Calculated properties

cubic rocksalt (B1) AlN with strontium and hafnium substituting 12.5% and 12.5% of the cations, respectively, no applied stress, one SQS realization with cell contents Al36Sr6Hf6N48
functional: r2SCAN+rVV10
remark: not checked against measurements
lattice constant a: 4.354 Å

sphalerite-type GaN with Cr occupying 25% of the cation sublattice, no applied stress, one SQS realization with cell contents Ga36Cr12N48
functional: DFT (LDA)
remark: not checked against measurements
lattice constant a: 4.441 Å

perovskite cell of 8 BaZrO3 units with 1 of its zirconium atoms replaced by germanium, unstressed C2/m structure, pseudo-cubic axes ordered a ≤ b ≤ c
functional: DFT-PBEsol
remark: not checked against measurements; its symmetry isn't settled
lattice constant a: 4.140 Å
lattice constant b: 4.148 Å
lattice constant c: 4.148 Å
volume per formula unit: 71.24 Å³
mean bond angle at the anions that join octahedra: 173.7 degrees
largest deviation of a cell angle from 90°: 0.1 degrees

Na-Ga codoped zincblende ZnO with 16.7% and 16.7% of the cations replaced, respectively, no applied stress, one SQS realization with cell contents Zn32Na8Ga8O48
functional: DFT-r2SCAN
remark: not checked against measurements
lattice constant a: 4.607 Å

Al0.67Sc0.33N with 8.33% of anion sites occupied by As, in the layered hexagonal form held flat, no applied stress, one SQS realization with cell contents Al32Sc16N44As4
functional: DFT-r2SCAN
remark: not checked against measurements
lattice constant a: 3.512 Å
lattice constant c: 4.401 Å

zinc blende GaN with Sr on 16.7% of the cation sites and Hf on 16.7% of the cation sites, stress-free, one quasi-random Ga32Sr8Hf8N48 cell
functional: DFT-r2SCAN
remark: not checked against measurements
lattice constant a: 4.743 Å

(Zn, Si) co-doped layered hexagonal GaN with 16.7% Zn and 16.7% Si on the cation sites, layers held flat, 0% biaxial strain relative to the wurtzite phase's (0001) plane, one Ga32Zn8Si8N48 SQS cell
functional: DFT-PBEsol
remark: not checked against measurements
lattice constant a: 3.153 Å
lattice constant c: 5.066 Å

(Mg, Ti) co-doped layered hexagonal AlN with 16.7% Mg and 16.7% Ti on the cation sites, layers held flat, -3% biaxial strain relative to the wurtzite phase's (0001) plane, one Al32Mg8Ti8N48 SQS cell
functional: r2SCAN+rVV10
remark: not checked against measurements
lattice constant a: 3.090 Å
lattice constant c: 4.572 Å

(Zn, Zr) co-doped layered hexagonal AlN with 8.33% Zn and 8.33% Zr on the cation sites, layers held flat, -1% biaxial strain relative to the wurtzite phase's (0001) plane, one Al40Zn4Zr4N48 SQS cell
functional: DFT-r2SCAN
remark: not checked against measurements
lattice constant a: 3.137 Å
lattice constant c: 4.634 Å

zinc blende GaN with Cr on 8.33% of the cation sites, stress-free, one quasi-random Ga44Cr4N48 cell
functional: DFT-r2SCAN
remark: not checked against measurements
lattice constant a: 4.503 Å

(001)-stacked superlattice of perovskite-structured BaTiO3 and BaZrO3, 1 and 1 cation planes in turn, stress-free, space group Amm2, pseudocubic axes a ≤ b
functional: DFT-PBEsol
remark: not checked against measurements; its symmetry isn't settled
lattice constant a: 4.138 Å
lattice constant b: 4.138 Å
lattice constant c: 4.032 Å
volume per formula unit: 69.05 Å³
mean bond angle at the anions that join octahedra: 173.6 degrees
largest deviation of a cell angle from 90°: 0.4 degrees

layered hexagonal (held flat) Al0.67Sc0.33N with C on 4.17% of the anion sites and O on 4.17% of the anion sites, no applied stress, one SQS realization with cell contents Al32Sc16C2N44O2
functional: DFT (LDA)
remark: not checked against measurements
lattice constant a: 3.403 Å
lattice constant c: 4.268 Å